Calculated properties

## Sc2MgCu2 [P4/mbm], (210) surface
DFT (r2SCAN) results
workfunction: 3.45 eV

## FeCoSi2 [P21], (100) facet
RPBE results
RPBE adsorption energy of H: 0.01 eV

## Ta2FeOsAl2 [Cmcm]
DFT (r2SCAN) results
highest magnetic moment on any atom: 2.44 μB
μ_0M_s: 0.29 T
magnitude of the spin polarisation of the Fermi-level density of states: 12 %
lowest energy among non-FM spin configurations, referenced to FM: 23 meV per magnetic atom

## As2Te3 [P21/c]
r2SCAN+rVV10 results
density ρ: 5.73 g/cm3
decomposition energy ΔE_d (compound minus competing phases): 23 meV atom⁻¹
cohesive energy: 2.71 eV/atom
experiment: density = 6.1 g/cm³; As2Te3 (C2/m): cohesive energy = 2.64 eV per atom (heats of formation)

## Hf15TiO9N15 [R3]
DFT (r2SCAN) results
density ρ: 10.16 g/cm3
decomposition energy ΔE_d (compound minus competing phases): 41 meV atom⁻¹
cohesive energy: 7.44 eV/atom

## Ti4NiCd4 [I4/mmm]
DFT (r2SCAN) results
magnetic moment per atom: 0.73 Bohr magnetons per atom

## Ba2La2Cu2Ti2O11 [P4/mmm]
DFT (r2SCAN) results
density ρ: 6.44 g/cm3
decomposition energy ΔE_d (compound minus competing phases): -18 meV atom⁻¹
cohesive energy: 6.13 eV/atom

## Mo13C10 [Imm2]
DFT (PBEsol) results
mean atomic volume: 10.9 Å^3/atom

## NaThPd6 [P4/mmm], (100) facet
DFT (r2SCAN) results
workfunction: 3.53 eV

## Ba2CaH6 [Cmce]
r2SCAN+rVV10 results
mean atomic volume: 18.6 Å^3/atom

## Sc2Nb2AlC2Cl [R-3m]
DFT (r2SCAN) results
magnetic moment per atom: 0.00 Bohr magnetons per atom

## Mn2Pb [I4/mmm]
DFT (r2SCAN) results
highest magnetic moment on any atom: 4.09 μB
μ_0M_s: 0.00 T
magnitude of the spin polarisation of the Fermi-level density of states: 0.00 %
lowest energy among non-FM spin configurations, referenced to FM: -16.8 meV per magnetic atom

## LuNb3O6 [P6322]
a fit to the RPA's screening (on r2SCAN's bands) results
inverse screening length: 1.41 Å⁻¹

## Zr2CdO [P63/mmc]
DFT (r2SCAN) results
magnetic moment per atom: 0.00 Bohr magnetons per atom

## Cu3B2O6 [Cmmm]
r2SCAN+U+rVV10 results
computed direct band gap: 1.88 eV
experiment: Cu3B2O6 (P-1): band gap = 2.16 eV

## ordered In0.5Al1.5Te3 [P1]
r2SCAN+rVV10 results
mean atomic volume: 32.8 Å^3/atom

## Ca2Sn5Te8 [P4/mmm]
r2SCAN+rVV10 results
magnetic moment per atom: 0.00 Bohr magnetons per atom

## CsRbSmYS4 [Pmma]
DFT (r2SCAN) results
mean atomic volume: 29.0 Å^3/atom

## CaZn3O4 [Pmn21]
hybrid DFT (HSE06) results
computed direct band gap: 3.21 eV
density ρ: 4.75 g/cm3
decomposition energy ΔE_d (compound minus competing phases): 35 meV atom⁻¹

## AlWO4 [C2/m], (100) facet
DFT (r2SCAN) results
surface formation energy: 1.72 J m-2

## CaMg5MnO8 [Immm], (110) facet
DFT (r2SCAN) results
surface formation energy: 1.00 J m-2

## NiGe [Pm-3m]
DFT (r2SCAN) results
magnetic moment per atom: 0.00 Bohr magnetons per atom

## Sb3SeS3 [P-1]
r2SCAN+D4 results
density ρ: 4.56 g/cm3
decomposition energy ΔE_d (compound minus competing phases): 94 meV atom⁻¹
density of states at the Fermi energy: 0.15 per eV per atom

## Ni9O14 [P-1]
r2SCAN+U results
bulk elastic modulus: 186 GPa